Calculated properties

With PBEsol, we obtain for monoclinic CaSrC4N4S4 (space group C2, monoclinic) a Hill shear modulus of 15.76 GPa, an isotropic Young's modulus in the Voigt–Reuss–Hill (VRH) scheme of 39.94 GPa, a νH of 0.267, a longitudinal wave speed cL in a polycrystal of 4.528 km/s and a S-wave velocity of the polycrystalline material of 2.552 km/s.
Calculations on tetragonal LiKO (space group P4/nmm, tetragonal) with PBEsol yield a Hill shear modulus of 25.24 GPa, an isotropic Young's modulus in the Voigt–Reuss–Hill (VRH) scheme of 61.50 GPa, a C13 of 26.92 GPa, a C33 of 30.81 GPa and a C44 of 26.34 GPa.
With PBEsol, we obtain for monoclinic KRb3I8 (space group Cm, monoclinic) a Hill shear modulus of 3.02 GPa, an isotropic Young's modulus in the Voigt–Reuss–Hill (VRH) scheme of 8.16 GPa, a νH of 0.349, a longitudinal wave speed cL in a polycrystal of 1.863 km/s and a S-wave velocity of the polycrystalline material of 0.896 km/s.
Calculations on rhombohedral Sc4CdP4S (space group R3m, rhombohedral) with PET-OMAD-S (machine-learned potential) yield a Hill shear modulus of 6.75 GPa, an isotropic Young's modulus in the Voigt–Reuss–Hill (VRH) scheme of 19.64 GPa, a C11 of 80.47 GPa, a C12 of 65.33 GPa, a C13 of 64.73 GPa and a C33 of 84.91 GPa.
Calculations on tetragonal Mo5Ta2Ti (space group I4/mmm, tetragonal) with PBEsol yield a Hill shear modulus of 79.21 GPa, an isotropic Young's modulus in the Voigt–Reuss–Hill (VRH) scheme of 214.0 GPa, a C11 of 390.7 GPa, a C12 of 162.3 GPa, a C13 of 164.8 GPa and a C33 of 389.1 GPa.
With PET-OMat-S (machine-learned potential), we obtain for ZrAuGa (space group F-43m) a Hill shear modulus of 47.97 GPa, an isotropic Young's modulus in the Voigt–Reuss–Hill (VRH) scheme of 127.0 GPa, a C11 of 167.3 GPa, a C12 of 96.71 GPa, a C44 of 58.89 GPa and a νH of 0.324.
Calculations on triclinic AgCuTlCsBr3Cl (space group P1, triclinic) with PET-MAD-S 1.6 (machine-learned potential) yield a Hill shear modulus of 4.20 GPa, an isotropic Young's modulus in the Voigt–Reuss–Hill (VRH) scheme of 11.10 GPa, a frequency of the highest optical mode at Γ in the computed cell of 368.3 cm⁻¹, a mixing energy relative to CsTlCu2Br3Cl and CsTlAg2Br3Cl in the P1 structure of -1.382 meV atom⁻¹, a νH of 0.323 and a longitudinal wave speed cL in a polycrystal of 1.845 km/s.
Calculations on tetragonal SnHf2SiO8 (space group I-4m2, tetragonal) with MACE-MPA-0 (machine-learned potential) yield a Hill shear modulus of 52.60 GPa, an isotropic Young's modulus in the Voigt–Reuss–Hill (VRH) scheme of 145.0 GPa, a frequency of the highest optical mode at Γ in the computed cell of 918.3 cm⁻¹, a νH of 0.378, a longitudinal wave speed cL in a polycrystal of 6.142 km/s and a S-wave velocity of the polycrystalline material of 2.718 km/s.
Calculations on Ca2IrCuN2 (space group Pmmm) with MACE-MPA-0 (machine-learned potential) yield a Hill shear modulus of 40.71 GPa, an isotropic Young's modulus in the Voigt–Reuss–Hill (VRH) scheme of 104.1 GPa, a νH of 0.279, a longitudinal wave speed cL in a polycrystal of 4.609 km/s, a S-wave velocity of the polycrystalline material of 2.553 km/s and an elastic Debye temperature θD of 335.1 K.
With SevenNet-0 (machine-learned potential), we obtain for Sc6Pd3LiAg2 (space group Immm) a Hill shear modulus of 11.97 GPa, an isotropic Young's modulus in the Voigt–Reuss–Hill (VRH) scheme of 34.28 GPa, a frequency of the highest optical mode at Γ in the computed cell of 324.6 cm⁻¹, a mixing energy relative to Sc2PdAg and Sc2PdLi in the Fm-3m structure of -11.94 meV atom⁻¹, a νH of 0.431 and a longitudinal wave speed cL in a polycrystal of 4.112 km/s.
Calculations on tetragonal InZnZr2Sc8 (space group I4/mmm, tetragonal) with MACE-MPA-0 (machine-learned potential) yield a Hill shear modulus of 33.00 GPa, an isotropic Young's modulus in the Voigt–Reuss–Hill (VRH) scheme of 82.35 GPa, a C11 of 79.15 GPa, a C12 of 34.13 GPa, a C13 of 46.47 GPa and a C33 of 78.88 GPa.
Calculations on wurtzite gallium(III) phosphide (space group P6_3mc, hexagonal) with PET-OMAD-S (machine-learned potential) yield a Hill shear modulus of 44.40 GPa, an isotropic Young's modulus in the Voigt–Reuss–Hill (VRH) scheme of 111.8 GPa, a ΔE relative to the ZB phase of 6.24 meV atom⁻¹, a νH of 0.259, a theoretical Vickers hardness (Hv, empirical model) of 6.704 GPa and a longitudinal wave speed cL in a polycrystal of 5.726 km/s. In experiments on GaP (F-43m), the shear modulus is 56 GPa (polycrystal, 298 K), the Young's modulus is 142 GPa, the Poisson's ratio is 0.31 (single crystal), the Knoop hardness is 9.45 GPa (25 g load, varies by ±1550 MPa with indenter orientation) and the longitudinal speed of sound is 6.32 km/s (298 K).
Calculations on trigonal Cu2ScCaSi2 (space group P-3m1, trigonal) with MACE-MPA-0 (machine-learned potential) yield a Hill shear modulus of 45.78 GPa, an isotropic Young's modulus in the Voigt–Reuss–Hill (VRH) scheme of 110.8 GPa, a C11 of 165.0 GPa, a C12 of 30.09 GPa, a C13 of 33.84 GPa and a C33 of 78.85 GPa.
With PBEsol, we obtain for orthorhombic LiSi2As3 (space group Imm2, orthorhombic) a Hill shear modulus of 25.00 GPa, an isotropic Young's modulus in the Voigt–Reuss–Hill (VRH) scheme of 65.06 GPa, a νH of 0.301, a longitudinal wave speed cL in a polycrystal of 4.848 km/s, a S-wave velocity of the polycrystalline material of 2.587 km/s and an elastic Debye temperature θD of 310.3 K.
Calculations on hexagonal InNi2Zn (space group P6_3/mmc, hexagonal) with SevenNet-0 (machine-learned potential) yield a Hill shear modulus of 32.16 GPa, an isotropic Young's modulus in the Voigt–Reuss–Hill (VRH) scheme of 88.61 GPa, a C11 of 171.1 GPa, a C12 of 111.9 GPa, a C13 of 91.61 GPa and a C33 of 157.5 GPa.
With PBEsol, we obtain for K2TiF4Cl2 (space group C2/m) a Hill shear modulus of 9.75 GPa, an isotropic Young's modulus in the Voigt–Reuss–Hill (VRH) scheme of 24.90 GPa, a frequency of the highest optical mode at Γ in the computed cell of 590.8 cm⁻¹, a νH of 0.277, a longitudinal wave speed cL in a polycrystal of 3.475 km/s and a S-wave velocity of the polycrystalline material of 1.929 km/s.
Calculations on orthorhombic GaInAu2O4 (space group Pnnm, orthorhombic) with PBEsol yield a Hill shear modulus of 44.96 GPa, an isotropic Young's modulus in the Voigt–Reuss–Hill (VRH) scheme of 122.8 GPa, a νH of 0.365, a longitudinal wave speed cL in a polycrystal of 4.586 km/s, a S-wave velocity of the polycrystalline material of 2.111 km/s and an elastic Debye temperature θD of 299.5 K.
Calculations on orthorhombic Al2GaB2N5 (space group Imm2, orthorhombic) with PET-OMAD-S (machine-learned potential) yield a Hill shear modulus of 153.9 GPa, an isotropic Young's modulus in the Voigt–Reuss–Hill (VRH) scheme of 381.8 GPa, a νH of 0.241, a theoretical Vickers hardness (Hv, empirical model) of 23.23 GPa, a longitudinal wave speed cL in a polycrystal of 10.43 km/s and a S-wave velocity of the polycrystalline material of 6.092 km/s.
Calculations on Ca4ScGa5O13 (space group I-4) with PBEsol (remark: doubtful: the cells may differ in a second way, such as a distortion that only some of them made, so their differences needn't come from the stated change) yield a Hill shear modulus of 11.19 GPa and an isotropic Young's modulus in the Voigt–Reuss–Hill (VRH) scheme of 29.96 GPa.
With PBEsol, we obtain for CsCaAs (space group P4/nmm) a Hill shear modulus of 11.48 GPa, an isotropic Young's modulus in the Voigt–Reuss–Hill (VRH) scheme of 29.32 GPa, a C11 of 45.40 GPa, a C12 of 7.25 GPa and a C13 of 14.47 GPa.
Calculations on monoclinic AgKPCl6 (space group C2, monoclinic) with PET-MAD-S 1.6 (machine-learned potential) yield a Hill shear modulus of 3.53 GPa, an isotropic Young's modulus in the Voigt–Reuss–Hill (VRH) scheme of 9.44 GPa, a νH of 0.337, a longitudinal wave speed cL in a polycrystal of 2.354 km/s, a S-wave velocity of the polycrystalline material of 1.167 km/s and an elastic Debye temperature θD of 128.7 K.
With r2SCAN, we obtain for chalcopyrite cadmium germanium phosphide (space group I-42d, tetragonal) a Hill shear modulus of 39.22 GPa, an isotropic Young's modulus in the Voigt–Reuss–Hill (VRH) scheme of 100.1 GPa, a C11 of 113.4 GPa, a C12 of 53.97 GPa, a C13 of 58.59 GPa and a C33 of 100.6 GPa.
Calculations on orthorhombic Nb2Ti2CN3 (space group Imm2, orthorhombic) with PET-OMat-S (machine-learned potential) yield a Hill shear modulus of 150.1 GPa, an isotropic Young's modulus in the Voigt–Reuss–Hill (VRH) scheme of 379.6 GPa, a νH of 0.264, a longitudinal wave speed cL in a polycrystal of 8.406 km/s, a S-wave velocity of the polycrystalline material of 4.759 km/s and an elastic Debye temperature θD of 719.4 K.
Calculations on monoclinic Pb2Zn2SeS3 (space group Pm, monoclinic) with SevenNet-0 (machine-learned potential) yield a Hill shear modulus of 11.24 GPa, an isotropic Young's modulus in the Voigt–Reuss–Hill (VRH) scheme of 30.93 GPa, a νH of 0.377, a longitudinal wave speed cL in a polycrystal of 3.108 km/s, a S-wave velocity of the polycrystalline material of 1.383 km/s and an elastic Debye temperature θD of 158.0 K.